potassium nickel selenide (KNi2Se2) (space group I4/mmm) by LAK → electronic density of states near the Fermi level (within about 0.4 eV) 1.097 states/eV per atom
KSnO3 (space group P4mm), Pb substituting for Sn, 25% Pb by DFT-PBE (remark: doubtful) → electronic density of states near the Fermi level (within about 0.4 eV) 0.759 states/eV per atom
Nb2CSn MAX phase (space group P63/mmc), O substituting for C, 25% O by PBE+SOC → electronic density of states near the Fermi level (within about 0.4 eV) 0.514 states/eV per atom
Cu3Sn2Bi intermetallic (space group P-3m1) by DFT-PBE → electronic density of states near the Fermi level (within about 0.4 eV) 0.399 states/eV per atom
titanium cobalt silicide (TiCoSi) (space group P31m) by PBE+rVV10L → electronic density of states near the Fermi level (within about 0.4 eV) 0.743 states/eV per atom
rock salt yttrium(III) phosphide (space group Fm-3m), point defect Zr_Y, 6.25% Zr substitution by DFT-r2SCAN → electronic density of states near the Fermi level (within about 0.4 eV) 0.107 states/eV per atom
tantalum niobium carbide (Ta5NbC6) (space group P2/m) by RPBE → electronic density of states near the Fermi level (within about 0.4 eV) 0.325 states/eV per atom
IrWO5 (space group Amm2), neutral Ir-on-W antisite, 28-atom cell by vdW-DF2 → electronic density of states near the Fermi level (within about 0.4 eV) 0.307 states/eV per atom